DFT results

* c-BN:Si (F-43m) with Si_N on 3.12% of N sites, 2.7×10²¹ cm⁻³, periodic array of neutral dopants, at the undoped r2SCAN lattice, site symmetry 3m, no spin-orbit coupling: LAK on r²SCAN geometries (remark: not checked against measurements; another form is close in energy, and other methods may prefer it) calculated mean energy of the second-lowest minority-spin Si p level in the gap (above the valence band edge) 2.92 eV, calculated bottom of the second-lowest minority-spin Si p level in the gap (above the valence band edge) 2.66 eV, calculated top of the second-lowest minority-spin Si p level in the gap (above the valence band edge) 3.14 eV, filling of the second-lowest minority-spin Si p level in the gap 0.0 %, share on Si of the second-lowest minority-spin Si p level in the gap 27 %